DFT results

Formula & Symmetry & System & Method & Remark & Result \\
\hline
diamond cubic Si & Fd3̄m & nickel-zinc pair (Niᵢ–Zn_Si), charge 0, spin 1, about C3v symmetry, nucleus: Si with 4 Si at 2.36 to 2.37 Å, 2.97 Å from the atom with the most spin, mean of 3 alike & r2SCAN on HSE06 geometries & the ground state is unsure & spin density integrated over the atom's Voronoi cell 0.013 electrons \\
hexagonal La₂O₃ & - & hafnium-hafnium pair (HfLa–HfLa), charge -1, spin 1/2, about C1 symmetry, nucleus: Hf with 6 O at 2.10 to 2.17 Å, part of the defect, 3.79 Å from the atom with the most spin & DD-PBE0 on HSE06 geometries & this charge is never the stable one; the cell is far too small for this state & spin density integrated over the atom's Voronoi cell 0.003 electrons \\
zinc-blende InP & F-43m & C on P's site next to C on P's site, charge +1, spin 1/2, about Cs symmetry, nucleus: P with 4 In at 2.55 to 2.57 Å, 2.55 Å from the atom with the most spin, mean of 2 alike & r2SCAN on HSE06 geometries & this charge is never the stable one & spin density integrated over the atom's Voronoi cell 0.044 electrons \\
baddeleyite-type HfO₂ & - & zirconium-yttrium pair (ZrHf–YHf), charge 0, spin 1/2, about C1 symmetry, nucleus: Hf with 7 O at 2.05 to 2.18 Å, 2.16 Å from the atom with the most spin & PBEsol on HSE06 geometries & - & spin density integrated over the atom's Voronoi cell -0.010 electrons \\
wurtzite GaN & P6₃mc & fluorine-indium pair (Fᵢ–In_Ga), charge 0, spin 1/2, about C1 symmetry, nucleus: F with 2 Ga at 1.86 to 2.01 Å, part of the defect, 2.19 Å from the atom with the most spin & r2SCAN on HSE06 geometries & this charge is never the stable one & spin density integrated over the atom's Voronoi cell 0.071 electrons \\
ordered Hf₀.₅Zr₀.₅O₂ & Pc & yttrium-fluorine pair (YHf–FO), polar orthorhombic phase, Hf and Zr in alternate (001) planes, charge +1, spin 1/2, on the O site with 2 Hf and 1 Zr at a mean 2.11 Å, about C1 symmetry, nucleus: Hf with 7 O at 2.00 to 2.25 Å, 3.13 Å from the atom with the most spin & HSE06 & a lower, rearranged state exists & spin density integrated over the atom's Voronoi cell -0.006 electrons; d-orbital spin population in the atom's PAW sphere -0.005 electrons \\
4H-SiC & P63mc & Si on C's site next to interstitial O, 4H polytype, charge -1, spin 1/2, on the hexagonal site of C, about Cs symmetry, nucleus: C with 4 Si at 1.86 to 1.91 Å, 4.25 Å from the atom with the most spin & r2SCAN on HSE06 geometries & this charge is never the stable one & spin density integrated over the atom's Voronoi cell 0.019 electrons \\
corundum (Al₂O₃) & - & oxygen-hafnium pair (Oᵢ–Hf_Al), charge 0, spin 1/2, about C1 symmetry, nucleus: Hf with 7 O at 2.00 to 2.21 Å, part of the defect, 3.8 Å from the atom with the most spin & HSE06 & this charge is never the stable one & spin density integrated over the atom's Voronoi cell 0.017 electrons; site-projected net spin of s character (PAW sphere) 0.001 electrons; PAW-sphere p spin population of the atom 0.002 electrons; d-orbital spin population in the atom's PAW sphere 0.017 electrons \\
wurtzite AlN & P63mc & Si on Al's site next to Y on Al's site, charge 0, spin 1/2, about C1 symmetry, nucleus: Y with 5 N at 2.15 to 2.92 Å, part of the defect, 2.96 Å from the atom with the most spin & HSE06 & - & spin density integrated over the atom's Voronoi cell 0.189 electrons; site-projected net spin of s character (PAW sphere) 0.007 electrons; PAW-sphere p spin population of the atom 0.068 electrons; d-orbital spin population in the atom's PAW sphere 0.116 electrons; f-orbital spin population in the atom's PAW sphere 0.012 electrons \\
rutile SnO₂ & - & niobium-gallium pair (NbSn–GaSn), charge +1, spin 1/2, about Cs symmetry, nucleus: Nb with 6 O at 1.86 to 2.09 Å, part of the defect, 4.81 Å from the atom with the most spin & HSE06 & - & spin density integrated over the atom's Voronoi cell 0.000 electrons \\
C & Fd-3m & Be on C's site next to Be on C's site, charge +1, spin 1/2, about Cs symmetry, nucleus: C with 4 C at 1.51 to 1.56 Å, 1.51 Å from the atom with the most spin & r2SCAN on HSE06 geometries & - & spin density integrated over the atom's Voronoi cell -0.001 electrons \\
Si₂N₂O & Cmc2₁ & nickel atom occupying a silicon lattice site (NiSi), charge -2, spin 1, about C1 symmetry, nucleus: Si with 1 O at 1.57 Å and 3 N at 1.74 to 1.75 Å, 3.06 Å from the atom with the most spin & PBEsol on HSE06 geometries & - & spin density integrated over the atom's Voronoi cell 0.008 electrons \\
zinc blende GaP & - & antimony atom occupying a gallium lattice site (SbGa), charge -1, spin 1/2, about C3v symmetry, nucleus: Ga with 4 P at 2.36 Å, 8.34 Å from the atom with the most spin, mean of 3 alike & DD-PBE0 on HSE06 geometries & - & spin density integrated over the atom's Voronoi cell 0.006 electrons \\
β-Si₃N₄ & P6₃/m & titanium-magnesium pair (TiSi–MgSi), charge -1, spin 1/2, about C1 symmetry, nucleus: Si with 4 N at 1.72 to 1.74 Å, 1.74 Å from the atom with the most spin, the lower in isotropic coupling's size of 2 such & DD-PBE0 on HSE06 geometries & - & spin density integrated over the atom's Voronoi cell 0.006 electrons \\
monoclinic Ga$_2$O$_3$ & - & Ga-site Tc, charge +1, spin 3/2, on the Ga site with 6 O at a mean 2.00 Å, about Cs symmetry, nucleus: Tc with 6 O at 1.97 to 2.05 Å, part of the defect and with the most spin & r2SCAN on HSE06 geometries & - & spin density integrated over the atom's Voronoi cell 2.366 electrons \\
rutile GeO₂ & - & iron atom occupying a germanium lattice site (FeGe), charge -1, spin 5/2, about D2h symmetry, nucleus: Fe with 6 O at 1.96 to 1.99 Å, part of the defect and with the most spin & DD-PBE0 on HSE06 geometries & - & spin density integrated over the atom's Voronoi cell 4.307 electrons \\
low quartz (SiO₂) & - & technetium atom occupying a silicon lattice site (TcSi), charge 0, spin 1/2, about C2 symmetry, nucleus: Si with 4 O at 1.61 to 1.62 Å, 3.16 Å from the atom with the most spin, mean of 2 alike & HSE06 & the ground state is unsure & spin density integrated over the atom's Voronoi cell 0.005 electrons; site-projected net spin of s character (PAW sphere) 0.002 electrons; PAW-sphere p spin population of the atom 0.003 electrons; d-orbital spin population in the atom's PAW sphere 0.001 electrons \\
hexagonal BN & - & silicon-carbon pair (SiB–CB), at the measured lattice, charge +1, spin 1/2, about C1 symmetry, nucleus: Si with 3 N at 1.68 to 1.74 Å, part of the defect and with the most spin & PBEsol on HSE06 geometries & - & spin density integrated over the atom's Voronoi cell 0.528 electrons \\
ZrSiO4 & I41/amd & N on O's site next to P on Si's site, charge -1, spin 1/2, about C1 symmetry, nucleus: Zr with 8 O at 2.20 to 2.32 Å, with the most spin & r2SCAN on HSE06 geometries & this charge is never the stable one & spin density integrated over the atom's Voronoi cell 0.595 electrons \\
tetragonal SrTiO₃ & - & osmium atom occupying a titanium lattice site (OsTi), charge +2, spin 1, about C1 symmetry, nucleus: Os with 6 O at 1.87 to 1.96 Å, part of the defect and with the most spin & r2SCAN on HSE06 geometries & some of the distortion may be the host's own & spin density integrated over the atom's Voronoi cell 1.164 electrons \\
rock salt MgO & - & vacancy-scandium pair (VMg–ScMg), charge +2, spin 3/2, about C2v symmetry, nucleus: Sc with 6 O at 2.05 to 2.17 Å, part of the defect, 3.57 Å from the atom with the most spin & HSE06 & - & spin density integrated over the atom's Voronoi cell -0.002 electrons; d-orbital spin population in the atom's PAW sphere -0.002 electrons \\
diamond-cubic Ge & Fd-3m & In on Ge's site next to S on Ge's site, at the measured lattice, charge 0, spin 1/2, about C3v symmetry, nucleus: Ge with 4 Ge at 2.45 to 2.46 Å, 3.92 Å from the atom with the most spin, mean of 6 alike & DD-PBE0 on HSE06 geometries & the cell is far too small for this state; sensitive to the k-mesh & spin density integrated over the atom's Voronoi cell 0.015 electrons \\
monoclinic ZrO₂ & - & vacancy-tantalum pair (VO–TaZr), charge 0, spin 1/2, on the O site with 4 Zr at a mean 2.21 Å, about C1 symmetry, nucleus: Zr with 6 O at 2.08 to 2.22 Å, 3.34 Å from the atom with the most spin & DD-PBE0 on HSE06 geometries & - & spin density integrated over the atom's Voronoi cell 0.034 electrons \\
zircon-type HfSiO₄ & - & fluorine-boron pair (FO–BSi), charge +1, spin 1/2, about Cs symmetry, nucleus: O with 1 Si at 1.63 Å and 2 Hf at 2.09 to 2.34 Å, 2.85 Å from the atom with the most spin, mean of 2 alike & r2SCAN on HSE06 geometries & - & spin density integrated over the atom's Voronoi cell 0.027 electrons \\